Calculated properties

Pt5Se8Te2 (P-3m1) by GFN1-xTB (tight binding) => DOS within ~0.4 eV of EF 0.346 states/eV per atom
Rh2PdZn9 (P4/mmm), neutral Pd vacancy, 48-atom cell by HSE06 => DOS within ~0.4 eV of EF 0.287 states/eV per atom
Ni3Ir3Zr2 (Pmmm) by r2SCAN => DOS within ~0.4 eV of EF 0.746 states/eV per atom
Mo5Nb2Ta (I4/mmm), neutral Mo-on-Nb antisite (Mo_Nb), 32-atom simulation cell by vdW-DF2 => DOS within ~0.4 eV of EF 0.581 states/eV per atom
Ag5La4Ca (P4/mmm) by r2SCAN => DOS within ~0.4 eV of EF 0.871 states/eV per atom
AuPd2Hf (P4/mmm), neutral Pd-on-Hf antisite (Pd_Hf), 32-atom simulation cell by HSE06 => DOS within ~0.4 eV of EF 0.257 states/eV per atom
La3GeSe2 (C2/m), Sb substitutional on Ge (Sb_Ge), substituted fraction x = 1/5 by AM05 => DOS within ~0.4 eV of EF 0.405 states/eV per atom
Al4CoFe3Mn4 (I4mm) by r2SCAN (remark: doubtful: the cell isn't fully relaxed) => DOS within ~0.4 eV of EF 0.439 states/eV per atom, near-EF spin polarization -16.04 %, highest spin moment of any atom 3.438 Bohr magnetons, mixing enthalpy with respect to P4/nmm MnFeAl and P4/nmm MnCoAl -88.85 meV per atom
GeSb3Se6 (P1) by HSEsol => DOS within ~0.4 eV of EF 0.266 states/eV per atom
AlB2-type MnB2, In substitutional on Mn (In_Mn), substituted fraction x = 1/8 by WC => DOS within ~0.4 eV of EF 0.345 states/eV per atom, near-EF spin polarization -3.15 %, total spin moment ms of the cell 3.392 Bohr magnetons, highest spin moment of any atom 2.813 Bohr magnetons
TiWCr2N2 (P4mm), S substituting for N (next to 1 Cr, 1 Ti and 4 W), 1 in 8 by HISS => DOS within ~0.4 eV of EF 0.285 states/eV per atom
Sc3CAs (Cmcm), La substituting for Sc (14-fold site), 16.7% La by r²SCAN+SOC => DOS within ~0.4 eV of EF 0.732 states/eV per atom
CuAu (R-3m), Cd substitutional on Au (Cd_Au), substituted fraction x = 1/16 by optPBE-vdW => DOS within ~0.4 eV of EF 0.310 states/eV per atom
Ag2Pt7 (P-31m), Pd substitutional on Pt (Pd_Pt) (next to 6 Ag and 6 Pt), substituted fraction x = 1/21 by AM05 => DOS within ~0.4 eV of EF 1.115 states/eV per atom
La4AsPTe2 (Pmm2) by HSE06 => DOS within ~0.4 eV of EF 0.309 states/eV per atom, Voigt–Reuss–Hill shear modulus 36.49 GPa, E_Hill 92.08 GPa, highest phonon frequency at q = 0 for the cell used in the calculation 254.6 cm^-1, mixing enthalpy with respect to Pmmn La2AsTe and Pmmn La2PTe 1.786 meV per atom, Poisson's ratio (Voigt–Reuss–Hill average) 0.262
ScYSb2 (R-3m), Hf substitutional on Y (Hf_Y), substituted fraction x = 1/7 by M06-SX => DOS within ~0.4 eV of EF 0.128 states/eV per atom
Al3PtMg3Ge2 (P-62m), Si substitutional on Ge (Si_Ge), substituted fraction x = 1/6 by HSE06 (remark: doubtful) => DOS within ~0.4 eV of EF 0.201 states/eV per atom
Ta3Ti3Ge4 (C2), neutral vacancy on the Ti sublattice (V_Ti) (site 1 of 2), 30-atom simulation cell by r2SCAN => DOS within ~0.4 eV of EF 0.458 states/eV per atom
Ti5HfN6 (P4/mmm) by MS-PBEl => DOS within ~0.4 eV of EF 0.399 states/eV per atom
TiIr2RhAl4 (R-3m), In substituting for Al (8-fold site), 1 in 16 by HISS (remark: not the ground state; doubtful: the cells may be in different spin or electronic states, so their differences needn't come from the stated change) => DOS within ~0.4 eV of EF 0.139 states/eV per atom, near-EF spin polarization 14.82 %, total spin moment ms of the cell 7.625 Bohr magnetons, highest spin moment of any atom 1.434 Bohr magnetons
Sc4PtZn2Ga (R-3m), neutral Zn-on-Pt antisite, 32-atom cell by HSEsol => DOS within ~0.4 eV of EF 0.400 states/eV per atom
RhTi2 (I4/mmm), Fe substitutional on Ti (Fe_Ti), substituted fraction x = 1/18 by rMS-RPBEl => DOS within ~0.4 eV of EF 0.676 states/eV per atom, near-EF spin polarization 10.19 %, total spin moment ms of the cell 2.844 Bohr magnetons, highest spin moment of any atom 2.823 Bohr magnetons
ZnPd5Nb (P4/mmm), neutral vacancy on the Pd sublattice (V_Pd) (11-fold site), 28-atom simulation cell by r²SCAN+rVV10 => DOS within ~0.4 eV of EF 0.243 states/eV per atom
NiPdCo2Te6 (R3) by PBEsol => DOS within ~0.4 eV of EF 0.691 states/eV per atom